DFT results

Calculations on AuCoInPd (F$\bar{4}$3m, #216) (at 4 GPa) with GGA-PBEsol yield a lattice parameter along the a axis of 6.244 Å, a D$_{calc}$ of 13.02 g/cm³, an average nearest-neighbor distance ⟨d$_{NN}$⟩ of 2.704 Å and a ⟨d$_{NN}$⟩ (Au site, 8-fold coordination) of 2.704 Å. Calculations on Pt4PbBi2Sb (Pmm2) with SevenNet-l3i5 (machine-learned potential) yield an average volume per atom of 23 Å³ per atom. With DFT-LDA, we obtain for S$_{2}$Se$_{2}$SnTa (C2/m, #12) a density of states within about 0.2 eV of the Fermi energy of 0.344 states/eV per atom. With GGA-PBEsol, we obtain for BiCuNb$_{2}$O$_{6}$ (Pmm2, #25) a D$_{calc}$ of 7.719 g/cm³, an average nearest-neighbor distance ⟨d$_{NN}$⟩ of 2.030 Å, a lattice parameter along the a axis of 3.670 Å, a b of 7.962 Å, a cell parameter along the c axis of 4.081 Å and a ⟨d$_{NN}$⟩ (Cu site, 16-fold coordination) of 2.892 Å. With PBE+U, we obtain for MnO$_{2}$Zn (P3m1, #156) (spins ferromagnetic) a density of states within about 0.4 eV of the Fermi energy of 0.036 states/eV per atom, an electron spin polarization in an energy window around E$_{F}$ of 73.74 % and a largest atomic spin magnetic moment of 4.469 μ_B. With PW91, we obtain for AlNb$_{3}$PtW$_{3}$ (R3, #146) a density of states within about 0.2 eV of the Fermi energy of 1.216 states/eV per atom. Calculations on cadmium(II) sulfide (P6$_{3}$mc, #186) (on the lattice of CdSe) with PBE+D3(BJ) yield a minimum optical phonon frequency ω$_{min}$ at the Γ point (imaginary modes negative) of 45.59 1/cm. With PET-OMAD-S (machine-learned potential), we obtain for Al$_{7}$As$_{3}$InP$_{5}$ (Cm, #8) (remark: without LO-TO splitting) a top zone-centre optical mode of 444 1/cm.